harmonic transition-state theory on optB88-vdW//rev-vdW-DF2 predicts that N2H4* dissociation to NH2NH* + H* on F/Mo(321) with 10.8 F atoms/nm² (1.11 nm² cell) (remark: the same calculation in rev-vdW-DF2 missed its lab check on clean surfaces' barriers; the layer rearranges into a higher form than its reference, and a lower one may exist) has a log₁₀ of the forward rate constant k_f (s⁻¹) at 200 °C of 4.1, a log₁₀ of the forward rate constant k_f (s⁻¹) at 300 °C of 5.6 and a log₁₀ of the forward rate constant k_f (s⁻¹) at 400 °C of 6.6.
harmonic transition-state theory on optB88-vdW//rev-vdW-DF2 gives N2O* decomposition to NO* and N* on the (111) face of rhodium carrying 1.9 acetylacetonate groups per square nanometer (1.57 nm² cell, acac: acetylacetonate) (remark: the same calculation in rev-vdW-DF2 missed its lab check on clean surfaces' barriers) a log₁₀ of the forward rate constant k_f (s⁻¹) at 200 °C of 9.2, a log₁₀ of the forward rate constant k_f (s⁻¹) at 300 °C of 9.8, a log₁₀ of the forward rate constant k_f (s⁻¹) at 400 °C of 10.2, a log10 of the reverse rate constant in s⁻¹ at 300 °C, per site at unit coverages of -5.8 and a log10 of the reactive uptake coefficient at 300 °C, excluding site blocking by the layer of -0.4.
harmonic transition-state theory on r²SCAN+rVV10//rev-vdW-DF2 predicts that OC(O)CCO* → CC(O)O* + CO* on Ir(100) (remark: the same calculation in rev-vdW-DF2 missed its lab check on barriers) has a log₁₀ of the forward rate constant k_f (s⁻¹) at 200 °C of 8.9, a log₁₀ of the forward rate constant k_f (s⁻¹) at 300 °C of 9.6, a log₁₀ of the forward rate constant k_f (s⁻¹) at 400 °C of 10.1 and a log10 of the reverse rate constant in s⁻¹ at 300 °C, per site at unit coverages of 0.0.
harmonic transition-state theory on r²SCAN+rVV10//rev-vdW-DF2 gives the reaction Ru(CH3)Cp(CO)2* → Ru(CH3)Cp(CO)* + CO* on Ru(0001) precovered with 7.5 NH per nm² (1.59 nm² cell) (remark: the same calculation in rev-vdW-DF2 missed its lab check on clean surfaces' barriers; the layer has a lower arrangement that the search missed; may be too fast, as any rise to the separated fragments isn't counted) a log₁₀ of the forward rate constant k_f (s⁻¹) at 200 °C of 10.2, a log₁₀ of the forward rate constant k_f (s⁻¹) at 300 °C of 10.6, a log₁₀ of the forward rate constant k_f (s⁻¹) at 400 °C of 10.9 and a log10 of the reactive uptake coefficient at 300 °C, excluding site blocking by the layer of 0.0.